Computed values

Q: What does LDA give for boron-doped wurtzite GaN (8.33% of cation sites) ((0001) layer biaxially strained by -3%, one quasi-random Ga₄₄B₄N₄₈ structure, one polar domain) (remark: not checked against measurements; functionals disagree widely)?
A: The piezoelectric coefficient e33 is 0.29 C/m².

Task: estimate the harmonic transition-state theory on r2SCAN+rVV10//rev-vdW-DF2 result for the reaction Ta(N(CH3)2)5(NH2)* → Ta(N(CH3)2)4(NH2)* + N(CH3)2* on N-terminated ε-TaN(10-11) (remark: the same calculation in rev-vdW-DF2 missed its lab check on barriers).
Answer: log₁₀ of the forward rate constant kf (s⁻¹) at 200 °C 10.0, log₁₀ of the forward rate constant kf (s⁻¹) at 300 °C 10.5, log₁₀ of the forward rate constant kf (s⁻¹) at 400 °C 10.8 and log10(k_rev/s⁻¹) at 300 °C, per site at unit coverages -14.6

Task: estimate the LAK + Boltzmann transport with a constant relaxation time result for MgCu2-type Al₂Ca (r2SCAN-optimized geometry) (remark: the same calculation in r2SCAN missed its lab check on Hall coefficients for a constant mean free path).
Answer: ordinary RH at 295 K (low-field limit, negative if electron-like) 1.93 ×10⁻¹⁰ m³/C

Q: What does r2SCAN+rVV10 give for the reaction Ge-H* + SiHCl3 → Ge-Cl* + SiH2Cl2 on (2×1)-reconstructed Si₀.₅Ge₀.₅(100) with each dimer atom capped by one H (simulation cell cross-section 1.22 nm²) (remark: this method missed its lab check on barriers; one random arrangement of the alloy)?
A: The barrier height measured from the adsorbed state is 1.42 eV and the ETS relative to the separated reactants is 1.10 eV.

Task: estimate the r2SCAN+rVV10 result for a surface Mg atom (bonded to 4 O, and to 2 F of the adsorbate; 0.2 Å above the adsorbate-free surface's top heavy atom) beside reacted CF2 (split into CO (with O from the slab, on Mg) and 2 × F (on Mg)) on bare MgO (100) substrate (at a coverage of 0.71/nm²) (remark: other products may be lower).
Answer: Mg-O bond length (min) 2.03 angstrom, Mg-O bond length (max) 2.35 angstrom, min. Mg-F bond length (F in adsorbate) 1.87 angstrom and maximum Mg–F bond distance to the adsorbate 2.37 angstrom

Q: What does HSE06 ΔSCF on r2SCAN geometries give for a complex of a B dopant on an Al site and a vacancy on the N sublattice in wurtzite AlN (charge -1, atom: Al with 3 N at 1.92 to 2.06 Å and 1 B at 2.30 Å, 1.7 Å from the defect) (remark: such values missed their lab check, which had only other elements)?
A: The Al 2p BE shift vs. pristine crystal is -0.80 eV.

Q: What does r2SCAN-D4//ωB97X-D3(BJ) give for the vapor-phase elimination of atomic Br from LaBr₂ to give LaBr (remark: not checked against measurements; a ground state's spin is unsure)?
A: The BDE at 0 K is 4.59 eV.

Task: estimate the r2SCAN on r2SCAN+rVV10 geometries result for a Mo atom (in F5Mo; bonded to 5 F, and to 2 O of the surface) of reacted MoF6 (split into F5Mo (on Hf and O) and F (on Hf)) on clean m-HfO₂(-111) (at a coverage of 0.76/nm²) (remark: other products may be lower; less sure, as electrons probably drifted into a level that the hole pulls down).
Answer: Bader charge on Mo in the core-hole state, including the charge of the hole 2.70 e and adsorbate's uptake of Bader electrons in response to core ionisation (overstates the charge transfer) 0.81

Q: What does ωB97M-V//ωB97X-D3(BJ) give for the vapor-phase elimination of atomic H from SnH(OH)₂ to give Sn(OH)₂ (remark: not checked against measurements)?
A: The BDE at 0 K is 0.91 eV.

Q: What does r2SCAN+rVV10 give for one Ca atom on free-standing graphene with a Stone-Wales defect (adsorption geometry, 72-atom sheet under periodic boundary conditions)?
A: The φ on the metal-atom side is 3.22 eV.

Task: estimate the transition-state theory on r2SCAN+rVV10 result for the reaction APTES → Si(OEt)2(C3H8N)* + OEt* (APTES = (3-aminopropyl)triethoxysilane) on bare W(110) (1.13 nm² cell, gas at 10 Pa) (remark: this method missed its lab check on sticking probabilities).
Answer: base-10 logarithm of the per-site net rate in s⁻¹ at 150 °C, assuming no competing reactions 4.2, base-10 logarithm of the per-site net rate in s⁻¹ at 250 °C, assuming no competing reactions 4.2, base-10 logarithm of the per-site net rate in s⁻¹ at 350 °C, assuming no competing reactions 4.2 and base-10 logarithm of the per-site net rate in s⁻¹ at 450 °C, assuming no competing reactions 4.1

Q: What does rev-vdW-DF2//r2SCAN+rVV10 give for Mo(CO)6 adsorbed on a full inhibitor layer of isopropanol (bound by iPrOH + OH* → C3H7O* + H2O; 3.6 per nm²) on amorphous Al₂O₃ with 7.2 OH/nm² (simulation cell cross-section 1.11 nm²) (remark: not checked against measurements; one patch of a glass that a learned potential made; the slab has a lower form)?
A: The molecular adsorption energy (negative if bound) is -0.33 eV.

Q: What does RPBE//rev-vdW-DF2 give for the reaction AlI* + H* → Al* + HI* on Al-terminated Al3Ta(110) (remark: the surface itself rearranges; probably too high; only an estimate, as no saddle converged)?
A: The activation barrier with respect to the separately adsorbed reactants is 1.00 eV.

Task: estimate the HSE06 (relaxed in HSE06) result for O_i defect in amorphous Ga-Zn oxide, cation ratio Ga:Zn = 2:1 (peroxide configuration when the defect charge is 0, one O coordinated by two Ga (1.94, 1.96 Å), the other by Ga (1.89 Å) and Zn (2.33 Å)) (remark: a learned potential made the glass; not checked against measurements, and a related check on crystals missed; one site in one model).
Answer: transition level ε(0/−1) measured down from the CBM 1.73 eV, transition level ε(−1/−2) measured down from the CBM 1.70 eV, transition level ε(0/−2) measured from the VBM 1.12 eV, transition level ε(0/−1) measured from the VBM 1.10 eV and transition level ε(−1/−2) measured from the VBM 1.13 eV

Task: estimate the r2SCAN result for an extra Y atom in amorphous SiO2 (charge +2, mean over cells' lowest sites) (remark: this method missed its lab check; a learned potential made the glass; charge or spin leaves the guest in some cells).
Answer: minimum interatomic distance to Y 2.05 angstrom

Task: estimate the r2SCAN-D4//ωB97X-D3(BJ) result for the gas-phase dissociative ionization e⁻ + SnS → Sn⁺ + S + 2 e⁻ (remark: not checked against measurements).
Answer: 0 K thermochemical limit for the reaction 12.17 eV

Q: What does r2SCAN+rVV10 give for single Ag atom on free-standing ML 1H-WSe₂ with an in-plane Se divacancy, both vacancies in the top face at adjacent sites (binding site reached from above the sheet)?
A: The Bader charge of Ag is 0.03 e, the μ_Ag (Hirshfeld) is 0.08 μB, the total magnetization is 1 μB and the minimum Ag–W distance is 2.76 angstrom.

Task: estimate the r2SCAN-D4//ωB97X-D3(BJ) result for the pre-reaction adduct in the vapor-phase ligand substitution RhCl(CO)₂ + SiH₃N(CH₃)₂ → Rh(N(CH₃)₂)(CO)₂ + SiH₃Cl (multiplicity = 1) (remark: not checked against measurements).
Answer: enthalpy at 298 K with respect to the infinitely separated reactants -134.3 kJ mol⁻¹

Task: estimate the harmonic transition-state theory on optB88-vdW//rev-vdW-DF2 result for CH₂CH* → CH₂C* + H* on Mo(321) (remark: the same calculation in rev-vdW-DF2 missed its lab check on barriers).
Answer: log₁₀ of the forward rate constant kf (s⁻¹) at 200 °C 10.0, log₁₀ of the forward rate constant kf (s⁻¹) at 300 °C 10.6, log₁₀ of the forward rate constant kf (s⁻¹) at 400 °C 11.0 and log10(k_rev/s⁻¹) at 300 °C, per site at unit coverages 4.9

Q: What does r2SCAN on HSE06 geometries give for a complex of a substitutional In impurity and interstitial Fe in c-Si (charge 0, spin 3/2, about C2v symmetry, nucleus: Fe with 9 Si at 2.42 to 2.81 Å and 1 In at 2.74 Å, part of the defect and with the most spin)?
A: The net spin within the atom's Voronoi cell is 2.534 electrons.

Task: estimate the RPBE on rescaled r2SCAN geometries result for a free-standing 1.23 nm thick (111) film of CoSi2 (Fm-3m) (12 atomic layers, both faces Si-terminated and cut 0.77 Å above the next Co layer, with 8.2 O atoms/nm² adsorbed in an ordered layer on the top face, 300 K, current along [1-21]) (remark: not checked against measurements).
Answer: ballistic conductance normalised to width 11.0 G₀/nm, ballistic conductance per unit area 0.684 ×10¹⁵ S/m², ballistic conductance per unit area relative to bulk 0.857, CRTA conductivity divided by the bulk value at identical τ 0.587 and ballistic conductance normalised by that of the bare film for the same transport direction 0.823

Task: estimate the PBE0-D3(BJ)/SMD//B3LYP-D4 with no outer waters and a literature proton hydration energy result for [TaCl₂(OH)₃(H₂O)] = [TaCl₂(OH)₄]⁻ + H⁺ in aqueous solution (remark: the same calculation in ωB97M-V/SMD missed its lab check; the method's mean absolute error on like measurements is 4.1 log units).
Answer: −log₁₀ Ka (T = 25 °C) 1.6

Task: estimate the r2SCAN result for a Ga atom (neighbours O at 1.83, 1.84 and 1.89 Å; nearest metal Ga at 3.02 Å; 1.77 Å from the defect) with the most spin in its sphere at an O vacancy (charge +1; the missing O was bonded to 3 Ga; nearest metals Ga at 1.8 Å, Ga at 2.5 Å, Ga at 2.7 Å, In at 3.0 Å and Ga at 3.3 Å) in a-InGaO (In:Ga = 1:1) (remark: not checked against measurements; a learned potential made the glass; it may ionize in a larger cell; this method's Ga and In couplings were 30 to 70% too small in two measured radicals; the isotropic part lacks core polarization; this form is never the stable one in HSE06).
Answer: isotropic component of the ⁶⁹Ga hyperfine coupling tensor 2186 MHz, ⁶⁹Ga hyperfine tensor principal component with the smallest absolute value 2123 MHz, principal value of A(⁶⁹Ga) with the second-largest magnitude 2124 MHz and largest-magnitude principal value of the ⁶⁹Ga hyperfine tensor 2311 MHz

Task: estimate the HSE06 result for interstitial H in amorphous In-Ga-Zn oxide (In:Ga:Zn = 2:1:1) (171-atom sample no. 2) (remark: a learned potential made the glass; not checked against measurements; the RPA puts such levels lower in energy).
Answer: E_CBM − ε(+1/-1) for the lowest-energy site at each q (hydride only at q = -1) -0.92 eV and thermodynamic (+1/-1) level measured downwards from the conduction band minimum, with the site optimized separately for each charge state -0.44 eV

Q: What does HSE06 give for a B dopant on a Be site in wurtzite BeO (#186) (lowest-energy configuration for each charge state) (remark: not checked against measurements)?
A: The thermodynamic transition level ε(-1/-3) relative to the valence band maximum at a hydrostatic volumetric strain of -1.5% is 8.597 eV, the thermodynamic transition level ε(-1/-3) relative to the valence band maximum at a hydrostatic volumetric strain of +1.5% is 8.290 eV, the defect level E(-1/-3) − Ev, (001) biaxial strain of -2% is 8.714 eV, the defect level E(-1/-3) − Ev, (001) biaxial strain of +2% is 8.027 eV, the ε(-1/-3) − E_VBM for the lowest-energy orientation under [100] uniaxial stress at -1% strain is 8.471 eV and the ε(-1/-3) − E_VBM for the lowest-energy orientation under [100] uniaxial stress at +1% strain is 8.341 eV.

Task: estimate the ωB97M-V/SMD//B3LYP-D4 result for the first transition state in the aqueous cleavage of the Y-O bond of Y(OH)2(H2O)-OSi(OH)3 (a cluster model of a silicate of Y) by HF (3 further explicit waters, etchant at 1 mol/L, a path on which the metal first binds the new group; at this point: Y-F forms).
Answer: Y–O(leaving group) Wiberg bond index 0.66, partial charge on the central Y from IAO population analysis 1.51 e, leaving O atom charge (IAO) -1.00 e and Y-F Wiberg bond order (forming bond) 0.09

Q: What does B2GP-PLYP-D3(BJ)//ωB97X-D3(BJ) give for the gas-phase ion-pair formation e⁻ + NHtBu → (CH3)2CNH⁺ + CH3⁻ + e⁻ (parent molecule: tert-butylaminyl radical) (remark: not checked against measurements)?
A: The 0 K thermochemical limit for the reaction is 9.60 eV.

Q: What does RPBE on r2SCAN geometries give for Ti migration by the vacancy mechanism in HfN (Fm-3m) (on Hf's site, paired with a vacancy of Hf) (remark: not checked against measurements; activation energies built on it missed their lab check)?
A: The migration barrier in all three dimensions is 3.85 eV and the E_saddle,max (solute hops) − E_min (solute–vacancy pair) is 3.39 eV.

Task: estimate the B3LYP-D4/C-PCM result for Si(SiH₃)F₂-SiH₃ + OH⁻ + N(CH₃)₄⁺ (aqueous Si–Si cleavage, Si cluster model) (3 additional explicit water molecules, 1 M preassociated etchant, associative pathway) (remark: this method missed its lab check).
Answer: increase in Gibbs energy at 25 °C across the pair of points setting the barrier in ωB97M-V 50.8 kJ mol⁻¹

Task: estimate the RPBE//r2SCAN+rVV10 result for the reaction Zn* + en(g) → Zn(en)* (en = ethylenediamine) at a top Zn atom (originally bonded to 4 Cl) on δ-ZnCl₂(100) surface (1.82 nm^2 surface supercell) (remark: not checked against measurements).
Answer: energy of reaction for ligand uptake -0.40 eV

Task: estimate the DD-PBE0 on HSE06 geometries result for a complex of a Mg dopant on an In site and a vacancy on the In sublattice in cubic In₂O₃ (charge 0, spin 1, on the In site with 6 O at a mean 2.18 Å and the In site with 6 O at a mean 2.19 Å, about C1 symmetry, nucleus: O with 1 O at 1.21 Å, with the most spin).
Answer: ¹⁷O isotropic hyperfine coupling constant -38.5 MHz, ¹⁷O dipolar hyperfine coupling T (A∥ = a_iso + 2T) 44.8 MHz, ¹⁷O quadrupole coupling constant -9.02 MHz and net spin within the atom's Voronoi cell 0.954 electrons

Task: estimate the transition-state theory on r2SCAN+rVV10 result for the reaction Hf(NMe2)4 → Hf(NMe2)3* + NMe2* (Hf(NMe2)4 = tetrakis(dimethylamido)hafnium) at a full inhibitor layer of butanoic acid (bound by nPrCOOH → C4H7O2* + ½ H2; 6.3 per nm²) on clean (0001) surface of ruthenium (1.57 nm² periodic slab, gas held at 10 Pa) (remark: not checked against measurements; a structure isn't fully relaxed; a surface atom is drawn up, over an unknown barrier; from a constrained structure, not a true saddle; the final products' energy is unknown; the inhibitors move aside, over an unknown barrier; with estimated vibrations).
Answer: base-10 logarithm of the per-site net rate in s⁻¹ at 150 °C, assuming no competing reactions -88.3, base-10 logarithm of the per-site net rate in s⁻¹ at 250 °C, assuming no competing reactions -72.7 and base-10 logarithm of the per-site net rate in s⁻¹ at 350 °C, assuming no competing reactions -62.1